Calculated properties

formula  space group  case  functional  remark  result
cubic FeBaO$_3$  -  substitutional Ni impurity at the Fe site (Ni$_{Fe}$), 1 of 7 replaced  HSE06  -  net spin moment of the cell 24 μB
monoclinic Bi$_2$ZnO$_4$  C2/m  substitutional Ge impurity at the Bi site (Ge$_{Bi}$), 1 of 8 replaced  LDA  -  net spin moment of the cell 1 μB; largest spin moment on one atom 0.573 μB
MgCdSe2  P-4m2  Sb substituting for Se, 1 in 16  PBEsol+D3(BJ)  -  net spin moment of the cell 0.998 μB; largest spin moment on one atom 0.229 μB
kesterite-type ZnCu$_2$GeS$_4$  -  substitutional Nb impurity at the Ge site (Nb$_{Ge}$), 1 of 4 replaced  r²SCAN  -  net spin moment of the cell 1 μB; largest spin moment on one atom 0.734 μB
B8N3P4As  Pmm2  zinc-on-boron substitution (site 1 of 6), Zn doping level: 6.25%  PBEsol  doubtful  net spin moment of the cell 0.319 μB; largest spin moment on one atom 0.031 μB
trigonal Al$_2$InP$_3$  P3m1  neutral P-site vacancy (V$_{P}$) (site 4 of 6), 48-site supercell  AM05  doubtful: the moment doesn't fit the electron count, so bands are partly filled on this k-mesh  net spin moment of the cell 0.556 μB; largest spin moment on one atom 0.059 μB
rhombohedral RhCsSe$_2$  R3m  neutral Cu interstitial defect (Cu$_{i}$), 28-site supercell  LDA  doubtful: the moment doesn't fit the electron count, so bands are partly filled on this k-mesh  net spin moment of the cell 0.546 μB; largest spin moment on one atom 0.056 μB
rhombohedral LaCaPTe  R3m  neutral La-site vacancy (V$_{La}$), 28-site supercell  AM05  doubtful: the moment doesn't fit the electron count, so bands are partly filled on this k-mesh  net spin moment of the cell 2.066 μB; largest spin moment on one atom 0.184 μB
Mg2C  Fm-3m  Sn substituting for Mg, 1 in 32  PBEsol  doubtful: the moment doesn't fit the electron count, so bands are partly filled on this k-mesh  net spin moment of the cell 0.963 μB; largest spin moment on one atom 0.009 μB
Cd2SnSiO6  R3  Al substituting for Sn, 1 in 4  r2SCAN+D3(BJ)  -  net spin moment of the cell 1 μB; largest spin moment on one atom 0.092 μB
Al7PSb6  I-4m2  Zn substituting for Al (site 1 of 4), 1 in 14  PBEsol  doubtful  net spin moment of the cell 0.229 μB; largest spin moment on one atom 0.029 μB
CuSiO3  Pmma  V substituting for Si, 1 in 8  r2SCAN+rVV10  not the ground state; doubtful  net spin moment of the cell 7 μB; largest spin moment on one atom 0.722 μB